DFT results

Task: estimate the r2SCAN result for Pt₇WTi₅Ge₅Sb₂ [P1].
Answer: shear modulus 57 GPa and Young's modulus 151 GPa

Task: estimate the r²SCAN+D4 result for Ge₄As₂Te [R3̄m].
Answer: bulk modulus 59 GPa

Q: What does r2SCAN give for the (011̄2) Co₃MnNbSi surface [R3m]?
A: The surface energy is 2.44 J/m2.

Q: What does r2SCAN give for W₂Ta₂Sc₃KO₁₆ [P2/c]?
A: The shear modulus is 52 GPa and the Young's modulus is 135 GPa.